crystal & symmetry & system & method & remark & result \\
\hline
AlSb (aluminum antimonide) & #216 & primary knock-on aluminum atom, primary knock-on atom with 4 bonds to Sb, given 11.9 eV of kinetic energy roughly 3° from [110], 38° from head-on with a bonded neighbor, aimed 0.2 Å wide of the Al atom 4.4 Å ahead, one 144-atom simulation at 0 K & r2SCAN molecular dynamics & - & potential energy relative to the perfect crystal at 406.05 fs 7.80 eV; potential energy relative to the perfect crystal at 610.58 fs 7.51 eV; potential energy relative to the perfect crystal at 914.6 fs 5.05 eV; potential energy relative to the perfect crystal at 1367.49 fs 5.32 eV \\
HfO2 (hafnium oxide) & - & primary knock-on oxygen atom, monoclinic baddeleyite, a < b < c, β = 99°, PKA coordinated by 3 Hf, 192-atom supercell at 0 K, recoil direction about 3° from [001] and 69° from the direction to a bonded neighbor, impact parameter 1.0 Å to the O atom 2.6 Å ahead, single trajectory at a PKA energy of 24.8 eV & HSE06 on r2SCAN geometries & not checked against measurements; may be off, as a trajectory didn't conserve energy well & excess potential energy ΔE_pot over the pristine lattice at the trajectory's highest-energy snapshot 19.74 eV \\
AlAs (aluminum arsenide) & #216 & primary knock-on aluminum atom, PKA bonded to 4 As, 144-atom supercell, T = 0 K, recoil about 3° off [-1-1-1] and 68° from the direction to a bonded neighbor, impact parameter 2.1 Å with the As atom 4.2 Å ahead, single trajectory at a PKA energy of 9.09 eV & PBEsol on r2SCAN geometries & not checked against measurements & excess potential energy ΔE_pot over the pristine lattice at the trajectory's highest-energy snapshot 6.70 eV \\
SiC (silicon carbide) & #186 & primary knock-on carbon atom, polytype 4H, site: one of the inequivalent positions, coordination: 4 Si, cell: 192 atoms at 0 K, recoil direction: [-1 0.52 0.48 0.73], angle to bonded-neighbor direction: 45°, impact parameter: 0.9 Å to Si lying 4.3 Å ahead, recoil energy: 27.1 eV, one run & r2SCAN molecular dynamics & - & potential energy relative to the perfect crystal at 2.16 fs 2.30 eV; potential energy relative to the perfect crystal at 3.24 fs 4.74 eV; potential energy relative to the perfect crystal at 4.94 fs 8.16 eV; potential energy relative to the perfect crystal at 7.43 fs 9.40 eV; potential energy relative to the perfect crystal at 10.85 fs 12.06 eV; potential energy relative to the perfect crystal at 16.37 fs 16.56 eV \\